Simulation summary

HSE06 on r²SCAN geometries run on In-Ga-Zn oxide (amorphous, 1:1:2 metal atomic ratio), Zn atom (neighbours O at 1.88, 1.92 and 1.97 Å; nearest metal In at 3.00 Å; 2.42 Å from the defect) at an O vacancy (charge +1; the missing O was bonded to 1 In and 2 Zn; nearest metals Zn at 1.9 Å, In at 2.0 Å, Zn at 2.4 Å, Zn at 2.8 Å and In at 3.4 Å) (remark: not checked against measurements; a learned potential made the glass; the isotropic part lacks core polarization; this form is never the stable one in HSE06) finished: contact hyperfine coupling to the Zn-67 nucleus = 21.9 MHz, principal ⁶⁷Zn hyperfine coupling constant of smallest magnitude = 18.9 MHz, ⁶⁷Zn hyperfine principal value (intermediate in magnitude) = 20.3 MHz, largest-magnitude principal value of the ⁶⁷Zn hyperfine tensor = 26.7 MHz
DFT-r2SCAN run on CuAl2 (space group I4/mcm), Fe on Cu's site finished: Bader charge on Fe = -3.30 e, Fe site moment, m(Fe) = 1.26 Bohr magnetons, defect relaxation volume = -1.8 Å³, shortest Fe-Cu interatomic distance = 2.44 Å, shortest Fe-Al interatomic distance = 2.48 Å
PBE0-D3(BJ)//ωB97X-D3(BJ) run on gaseous CuI2⁺, triplet, cation of: copper diiodide (remark: the singlet is spin-contaminated, so the true gap is probably about twice this; a ground state's spin is unsure) finished: singlet–triplet electronic energy gap (ES − ET) = 0.04 eV
r²SCAN on r²SCAN+rVV10 geometries run on hydrogenated amorphous carbon (a-C:H) with 36% H (modelled as C96H54), one H2 molecule, at one cell's lowest site, centred 2.58 Å from the nearest atom of the undisturbed glass, closest contact H to H 2.43 Å (remark: not checked against measurements; the glass is a bond-switching model) finished: solution energy (relative to the free gas, negative if bound) = -0.05 eV
HSE06 (partly with r²SCAN force constants) + T-matrix and Boltzmann transport run on diamond cubic silicon (space group Fd-3m), substitutional W (WSi), neutral defect with 2 unpaired electrons, concentration 1 × 10²⁰ cm⁻³ (remark: the same calculation in r2SCAN missed its lab check; leaves out scattering by the defect's spin or reorientation; from a small supercell, whose images affect the defect strongly) finished: average phonon-defect scattering rate at 1 THz due to force-constant changes only = 0.12 ns⁻¹, average phonon-defect scattering rate at 1.5 THz due to force-constant changes only = 0.63 ns⁻¹, average phonon-defect scattering rate at 2 THz due to force-constant changes only = 2.2 ns⁻¹, average phonon-defect scattering rate at 3 THz due to force-constant changes only = 23 ns⁻¹, average phonon-defect scattering rate at 4 THz due to force-constant changes only = 160 ns⁻¹, average phonon-defect scattering rate at 6 THz due to force-constant changes only = 90 ns⁻¹
RPBE ΔSCF on r²SCAN+rVV10 geometries run on bare Ir(111), C atom (bonded to 2 H and 2 C) of intact adsorbed EtCOOH, coverage 0.98 per nm² (remark: not checked against measurements; the hole is probably overscreened in this small cell; a charge-transfer final state, so the main line may lie higher) finished: core-level C 1s binding-energy shift (relative to C bonded to 2 H and 2 C in gaseous EtCOOH, after adding the adsorbate-free surface's work function) = -0.29 eV
PBE0-D3(BJ)//ωB97X-D3(BJ) run on the gas-phase dissociative electron attachment e⁻ + TaCl → Ta⁻ + Cl (remark: not checked against measurements; includes a large, rough spin-orbit shift; a ground state's spin is unsure; an atom's spin-orbit lowering may be too small) finished: thermodynamic threshold (T = 0 K) = 4.19 eV
transition-state theory with Eckart tunneling on ωB97M-V//ωB97X-D3(BJ) run on the gas-phase reaction MoOCl4 + Si(OCH3)(OSiH3)3 → MoO(CH3O)Cl3 + SiCl(OSiH3)3, second reactant: a molecular model of a methoxy group; surface modeled: silica (remark: not checked against measurements) finished: log10 k at 100 °C (high-pressure limit, k in cm³ molecule⁻¹ s⁻¹) = -24.0, log10 k at 200 °C (high-pressure limit, k in cm³ molecule⁻¹ s⁻¹) = -22.6, log10 k at 300 °C (high-pressure limit, k in cm³ molecule⁻¹ s⁻¹) = -21.6, log10 k at 400 °C (high-pressure limit, k in cm³ molecule⁻¹ s⁻¹) = -20.9
r²SCAN+rVV10 run on bare Re(0001), etch step CH3Cl(g) → CH3 (on 3 Re) + Cl (on 3 Re) (CH3Cl breaking its C-Cl bond), 1.05 nm² cell finished: Bader charge of the reacting C atom at the transition state = -0.03 e, Bader charge of the reacting Cl atom at the transition state = -0.47 e
a collision-limit estimate on PBE0-D3(BJ) run on the gas-phase reaction Hf(MeCp)Cl3 → Hf(MeCp)Cl2 + Cl (remark: not checked against measurements) finished: log₁₀ of the upper-bound high-pressure-limit rate coefficient in s⁻¹ at 200 °C = -36.2, log₁₀ of the upper-bound high-pressure-limit rate coefficient in s⁻¹ at 300 °C = -26.9, log₁₀ of the upper-bound high-pressure-limit rate coefficient in s⁻¹ at 400 °C = -20.4
r²SCAN+rVV10 run on monoclinic (P21/c) Hf0.5Zr0.5O2 with Ga on 12.5% of the cation sites and compensating vacancies on 3.12% of the O sites, clamped to the polar phase's (111) plane at -2% biaxial strain, in its own lowest orientation, one quasi-random Hf14Zr14Ga4O62 cell (remark: the monoclinic phase is strongly distorted) finished: Q_Bader(Ga), mean = 2.01 e, Q_Bader(Hf), mean = 2.72 e, Q_Bader(Zr), mean = 2.67 e, Q_Bader(O), mean = -1.35 e
DFT-r2SCAN run on amorphous In-Ga-Zn oxide (In:Ga:Zn = 2:1:3), O atom (bonded to 1 In and 2 Zn; to 1 In and 3 Zn without the defect; 3.33 Å from the defect) at an O vacancy (charge 0; the missing O was bonded to 1 In and 2 Zn; nearest metals In at 1.2 Å, Zn at 2.3 Å, Zn at 2.4 Å, In at 3.0 Å and Zn at 3.1 Å) (remark: not checked against measurements; a learned potential made the glass; includes a lasting rearrangement of the glass; with the core hole its sign may differ) finished: O 1s XPS binding energy shift (initial-state approximation) referenced to the mean of all O sites in the defect-free film = -0.55 eV, O 1s BE shift (initial state only, same atom, defective minus pristine) = 0.47 eV
rev-vdW-DF2 on r²SCAN+rVV10 geometries run on a-SiCN:H with 39 at.% H (modeled as Si36N22C28H54), reaction Si-C + H2S → Si-SH + H-C of one molecule with one Si-C bond, averaged over 3 representative bonds (remark: barely checked against measurements; the glass is a bond-switching model; probably about 0.2 eV too low, to judge by coupled cluster on molecules; many such bonds gave no path) finished: transition state energy ETS (referenced to the free gas and pristine glass) = 2.52 eV, activation energy Ea from the lowest-energy pre-reaction state at the bond = 2.05 eV
LAK on r²SCAN geometries run on amorphous In-Ga-Zn oxide (In:Ga:Zn = 5:1:6), O atom (bonded to 1 In and 3 Zn; 1.61 Å from the defect) at interstitial H (charge -1; as a hydroxyl; nearest metals In at 2.2 Å, Zn at 2.4 Å, Zn at 2.5 Å, In at 2.5 Å and In at 2.9 Å) (remark: such values missed their lab check; a learned potential made the glass; metals trap two of the electrons, and in HSE06 such forms are almost never as stable as charge +1; includes a lasting rearrangement of the glass) finished: nuclear quadrupole coupling constant C_Q of ¹⁷O = -0.72 MHz
r²SCAN+rVV10 run on 180° DW on (10-10) in wurtzite-type ZnS, IDB* (zigzag) inversion domain wall, biaxial strain +4% normal to the polar axis (remark: this method missed its lab check) finished: expansion normal to the domain wall = 8 pm
LAK on r²SCAN geometries run on amorphous ternary oxide containing gallium and zinc in a mole ratio of 5 to 1, H atom (neighbours Ga at 1.71 Å (which has 3 O), Ga at 1.78 Å (4 O); nearest O at 2.44 and 2.48 Å) at an O vacancy holding one H (charge 0; as H on metal; the missing O was bonded to 3 Ga; nearest metals Ga at 1.6 Å, Ga at 1.8 Å, Ga at 2.0 Å, Ga at 3.5 Å and Ga at 3.5 Å) (remark: not checked against measurements; a learned potential made the glass; the structure isn't a minimum in HSE06; this form is never the stable one in HSE06) finished: ¹H isotropic hyperfine parameter a = 254 MHz, principal value of A(¹H) with the smallest magnitude = 247 MHz, A_mid(¹H) (hyperfine principal value of intermediate magnitude) = 252 MHz, ¹H hyperfine interaction along the principal axis of strongest coupling = 263 MHz